## Zr2WAl (space group P4/mmm)
DFT (r2SCAN) results
elastic constant C13: 97.89 GPa
elastic constant C33: 178.9 GPa
elastic constant C44: 65.02 GPa
ν (Hill average): 0.304
polycrystalline longitudinal elastic wave velocity vl: 5.014 km s⁻¹
S-wave velocity of the polycrystalline material: 2.663 km s⁻¹

## tetragonal intermetallic Pd3Bi (space group I4/mmm)
DFT-PBEsol results
elastic constant C13: 137.0 GPa
elastic constant C33: 188.5 GPa
elastic constant C44: 38.45 GPa
ν (Hill average): 0.403
polycrystalline longitudinal elastic wave velocity vl: 3.866 km s⁻¹
S-wave velocity of the polycrystalline material: 1.562 km s⁻¹

## tetragonal intermetallic Nb2Al (space group I4/mmm)
hybrid DFT (HSE06) results
elastic constant C13: 107.1 GPa
elastic constant C33: 184.5 GPa
elastic constant C44: 16.42 GPa
ν (Hill average): 0.416
polycrystalline longitudinal elastic wave velocity vl: 5.240 km s⁻¹
S-wave velocity of the polycrystalline material: 1.988 km s⁻¹

## YSc4InN6 (space group P3m1)
DFT (r2SCAN) results
elastic constant C13: 94.06 GPa
elastic constant C33: 403.9 GPa
elastic constant C44: 120.9 GPa
ν (Hill average): 0.223
polycrystalline longitudinal elastic wave velocity vl: 8.437 km s⁻¹
S-wave velocity of the polycrystalline material: 5.040 km s⁻¹

## rhombohedral RbBrI6 (space group R-3m)
DFT-PBEsol results
elastic constant C13: 11.06 GPa
elastic constant C33: 19.61 GPa
elastic constant C44: 10.17 GPa
ν (Hill average): 0.301
polycrystalline longitudinal elastic wave velocity vl: 1.881 km s⁻¹
S-wave velocity of the polycrystalline material: 1.004 km s⁻¹

## tetragonal intermetallic Sc3PtMn2 (space group P4/mmm)
hybrid DFT (HSE06) results
elastic constant C13: 57.11 GPa
elastic constant C33: 112.5 GPa
elastic constant C44: 52.41 GPa
highest spin moment of any atom: 4.347 μ_B
ν (Hill average): 0.260
polycrystalline longitudinal elastic wave velocity vl: 4.832 km s⁻¹

## ScInGaAlSe6 (space group R3)
DFT-PBEsol results
elastic constant C13: 19.97 GPa
elastic constant C33: 65.05 GPa
elastic constant C44: 8.42 GPa
ν (Hill average): 0.337
polycrystalline longitudinal elastic wave velocity vl: 3.397 km s⁻¹
S-wave velocity of the polycrystalline material: 1.685 km s⁻¹

## trigonal intermetallic PdAuAl2 (space group P-3m1), keeping the PdAuIn2 lattice
DFT-PBEsol results
elastic constant C13: 19.63 GPa
elastic constant C33: 167.9 GPa
elastic constant C44: 9.88 GPa
ν (Hill average): 0.322

## tetragonal SrIn2S4 (strontium indium sulfide) (space group I422)
DFT-PBEsol results
elastic constant C13: 16.77 GPa
elastic constant C33: 108.8 GPa
elastic constant C44: 16.26 GPa
ν (Hill average): 0.263
polycrystalline longitudinal elastic wave velocity vl: 3.834 km s⁻¹
S-wave velocity of the polycrystalline material: 2.173 km s⁻¹

## rhombohedral Pb2CdSnTe4 (lead cadmium tin telluride) (space group R-3m)
DFT (r2SCAN) results
elastic constant C13: 34.18 GPa
elastic constant C33: 66.23 GPa
elastic constant C44: 20.28 GPa
ν (Hill average): 0.321
polycrystalline longitudinal elastic wave velocity vl: 3.072 km s⁻¹
S-wave velocity of the polycrystalline material: 1.577 km s⁻¹

## rhombohedral Al2PAs (space group R-3m)
DFT-PBEsol results
elastic constant C13: 34.66 GPa
elastic constant C33: 157.8 GPa
elastic constant C44: 30.59 GPa
ν (Hill average): 0.273
Vickers hardness (empirical model): 5.779 GPa
polycrystalline longitudinal elastic wave velocity vl: 6.425 km s⁻¹

## AlMnPd6 (space group P4/mmm)
DFT (r2SCAN) results
elastic constant C13: 155.7 GPa
elastic constant C33: 203.1 GPa
elastic constant C44: 83.08 GPa
highest spin moment of any atom: 4.237 μ_B
ν (Hill average): 0.388
polycrystalline longitudinal elastic wave velocity vl: 4.702 km s⁻¹

## rhombohedral RaSrSTe (space group R3m), keeping the BaSrSTe lattice
hybrid DFT (HSE06) results
elastic constant C13: 34.23 GPa
elastic constant C33: 68.13 GPa
elastic constant C44: 34.45 GPa
ν (Hill average): 0.275
polycrystalline longitudinal elastic wave velocity vl: 3.676 km s⁻¹
S-wave velocity of the polycrystalline material: 2.047 km s⁻¹

## hexagonal Fe6AlGe (iron aluminum germanide) (space group P-6m2), ferromagnetic
DFT-PBEsol results
elastic constant C13: 106.2 GPa
elastic constant C33: 351.6 GPa
elastic constant C44: 61.03 GPa
highest spin moment of any atom: 2.133 μ_B
ν (Hill average): 0.324
polycrystalline longitudinal elastic wave velocity vl: 5.956 km s⁻¹

## Ti2FeCu (space group P4/mmm)
DFT-PBEsol results
elastic constant C13: 143.6 GPa
elastic constant C33: 206.9 GPa
elastic constant C44: 45.80 GPa
ν (Hill average): 0.368
polycrystalline longitudinal elastic wave velocity vl: 5.950 km s⁻¹
S-wave velocity of the polycrystalline material: 2.721 km s⁻¹

## rhombohedral intermetallic TiNi4 (space group R-3m)
DFT (r2SCAN) results
elastic constant C13: 122.8 GPa
elastic constant C33: 345.8 GPa
elastic constant C44: 55.44 GPa
highest spin moment of any atom: 0.783 μ_B
ν (Hill average): 0.346
polycrystalline longitudinal elastic wave velocity vl: 5.657 km s⁻¹